r2SCAN run on akimotoite (MgSiO3) in R-3, substitutional Mo impurity at the Mg site (Mo_Mg), 1 out of 8 finished: net spin moment of the cell = 2 μB
r²SCAN+D3(BJ)-ATM run on In6NP4As in P3m1, neutral P vacancy (site 1 of 4), 36-atom cell (remark: doubtful) finished: net spin moment of the cell = 0.269 μB, largest spin moment on one atom = 0.029 μB
r2SCAN run on ZnAlNO in Pca21, substitutional C impurity at the N site (C_N), 1 out of 8 finished: net spin moment of the cell = 1 μB, largest spin moment on one atom = 0.446 μB
SOGGA run on 3R beta-CuCNS, substitutional Co impurity at the Cu site (Co_Cu), with 12.5% cobalt finished: net spin moment of the cell = 1.999 μB, largest spin moment on one atom = 1.564 μB
LDA run on silver iodide AgI in P63mc, neutral I monovacancy (V_I) (site 2 of 2), 32-atom simulation cell (remark: doubtful: the moment doesn't fit the electron count, so bands are partly filled on this k-mesh) finished: net spin moment of the cell = 0.555 μB, largest spin moment on one atom = 0.113 μB
vdW-DF-cx run on lead aluminum tantalum oxide Pb2AlTaO6 in R-3, substitutional Ge impurity at the Al site (Ge_Al), 1 out of 4 (remark: doubtful: the moment doesn't fit the electron count, so bands are partly filled on this k-mesh) finished: net spin moment of the cell = 0.777 μB, largest spin moment on one atom = 0.098 μB
HSE03 run on Hf3VS8 in P2/m, Nb substituting for Hf (site 1 of 3), 1 in 6 finished: net spin moment of the cell = 3 μB, largest spin moment on one atom = 1.219 μB
LDA run on W4MoS6Te4, substitutional Br impurity at the S site (Br_S) (site 2 of 6) in a sheet, 1 out of 18 (remark: doubtful) finished: net spin moment of the cell = 0.000 μB, largest spin moment on one atom = 0.001 μB
r2SCAN run on theta-Al2O3, substitutional Fe impurity at the Al site (Fe_Al) (4-fold site), 1 out of 16 finished: net spin moment of the cell = 5 μB, largest spin moment on one atom = 3.828 μB
PBEsol run on Np4SO3 in Pm-3m, substitutional Ta impurity at the Np site (Ta_Np) (next to 4 O and 2 S), with 12.5% tantalum finished: net spin moment of the cell = 24.41 μB, largest spin moment on one atom = 3.204 μB
r²SCAN+D3(BJ) run on LuScB2O6 in R-3, neutral Sc monovacancy (V_Sc), 40-atom simulation cell finished: net spin moment of the cell = 3 μB, largest spin moment on one atom = 0.230 μB
r²SCAN+rVV10 run on CsNa2TaS4 in I-42m, Pb substituting for Na, 1 in 8 finished: net spin moment of the cell = 1 μB, largest spin moment on one atom = 0.294 μB